compound & space group & case & theory & remark & result \\
\hline
La2Ni4GeP3 & Cmm2 & substitutional As impurity at the P site (site 3 of 3), site fraction 1/9 & PBEsol & - & DOS within ~0.4 eV of E_F 0.523 states/eV per atom \\
Ba2ScBiO2Te3 & Cm & - & r2SCAN & - & mean nearest-neighbour distance of Bi 2.133 Å; mean nearest-neighbour distance of Sc 1.871 Å \\
YPd4P2 & P42/mnm & neutral P vacancy, 28-atom cell & r2SCAN & - & DOS within ~0.4 eV of E_F 0.544 states/eV per atom \\
(100)-oriented LaZn2GaAl surface & Imm2 & 10.5 Å slab & r²SCAN+SOC & - & work function Φ 3.88 eV \\
Hf3ZrC2Sn2 & P3m1 & neutral C vacancy (next to 6 Hf), cell size N_atoms = 32 & HSE06 & - & DOS within ~0.4 eV of E_F 0.360 states/eV per atom \\
cotunnite hafnium oxide & - & substitutional Re impurity at the Hf site, site fraction 1/8 & optB86b-vdW & doubtful: it includes the strain energy of another functional's geometry & substitution energy E_sub 8.98 eV \\
MgCdZn2O4 & I-42m & neutral Cd vacancy, cell size N_atoms = 32 & GW (G0W0@r²SCAN) & doubtful: the cell, or its vacuum, may be too small for this result & calculated maximum gap around the Fermi energy 2.262 eV; calculated E_gap (HOMO-LUMO) 2.262 eV \\
(100)-oriented In4PAs3 surface & Pmn2_1 & 4.3 Å slab & HSE06 & - & calculated lowest direct band-gap energy E_dir 2.320 eV \\
Ca3PdCu & - & slab cut parallel to the (010) plane, slab thickness of about 8 Å, surface indexed in the ordered cell & HSE06 & doubtful: this k-mesh is coarse for a metal & work function Φ 2.94 eV \\
BaNi4O8 & R-3m & substitutional W impurity at the Ni site (site 1 of 2), 6.25% W-doped & HSE06 & - & net spin magnetisation per cell 10 Bohr magnetons; largest local spin magnetic moment μ_spin 1.118 Bohr magnetons \\
(010)-oriented Hg3Zn2SeTe4 surface & Imm2 & 8.9 Å slab & PBEsol & - & surface energy per unit area 0.23 J m-2 \\
ScOBr & - & Ti substituting for Sc in a sheet, 1 in 8 & HSEsol & - & IP 6.50 eV \\
LaFeGe3 & I4mm & (100) surface, 6.5 Å film & PET-OMat-S (machine-learned potential) & - & surface energy per unit area 1.00 J m-2 \\
(001)-oriented In3BiSe surface & P2_1/m & 9.6 Å slab & HISS+SOC & - & work function Φ 3.96 eV \\
CaWO4 (calcium tungstate) & C2/c & substitutional Se impurity at the O site, site fraction 1/16 & DD-r²SCANH & - & calculated maximum gap around the Fermi energy 4.561 eV; calculated E_gap (HOMO-LUMO) 4.561 eV \\
LiYW2O8 (lithium yttrium tungstate) & P2/c & substitutional S impurity at the O site (site 3 of 4), 3.12% S-doped & HSE06 & - & calculated maximum gap around the Fermi energy 3.615 eV; calculated E_gap (HOMO-LUMO) 3.615 eV \\